Simulation summary

- amorphous Si83Ge17 oxide: DFT (r2SCAN) (remark: a learned potential made the glass) static k value 4.29
- a-Zr0.5La0.25Nb0.25Ox: DFT (r2SCAN) (remark: a learned potential made the glass) static k value 23.5
- amorphous aluminum silicon oxynitride (Al0.65Si0.35O0.769N0.604): DFT (r2SCAN) (remark: a learned potential made the glass) static k value 8.56
- a-Se0.73As0.22Sb0.05: DFT (r2SCAN) (remark: a learned potential made the glass) static k value 12.7
- amorphous Si95Mg5 oxynitride with 16% N: DFT (r2SCAN) (remark: a learned potential made the glass) static k value 4.72
- a-Ge0.3Sn0.25Zn0.25W0.2Ox: DFT (r2SCAN) (remark: a learned potential made the glass) static k value 11.0
- a-Si0.38Li0.35B0.27Ox: DFT (r2SCAN) (remark: a learned potential made the glass) static k value 5.64
- amorphous Si79Al21 oxynitride with 60% N: DFT (r2SCAN) (remark: a learned potential made the glass) static k value 7.47
- a-Si0.67K0.17Y0.16Ox: DFT (r2SCAN) (remark: a learned potential made the glass) static k value 6.69
- a-S0.54Ag0.24Si0.22: DFT (r2SCAN) (remark: a learned potential made the glass) static k value 10.3
- amorphous silicon boron oxynitride (Si0.53B0.47O0.792N0.648): DFT (r2SCAN) (remark: a learned potential made the glass) static k value 4.89
- a-Hf0.76Si0.17Al0.07Ox: DFT (r2SCAN) (remark: a learned potential made the glass) static k value 14.8
- a-Se0.51Sb0.4P0.09: DFT (r2SCAN) (remark: a learned potential made the glass) static k value 27.8
- a-Zr0.5Hf0.27La0.23Ox: DFT (r2SCAN) (remark: a learned potential made the glass) static k value 23.7
- amorphous silicon oxynitride (SiO0.839N0.774): DFT (r2SCAN) (remark: a learned potential made the glass) static k value 6.42
- amorphous hafnium lutetium oxynitride (Hf0.71Lu0.29O1.515N0.226): DFT (r2SCAN) (remark: a learned potential made the glass) static k value 19.7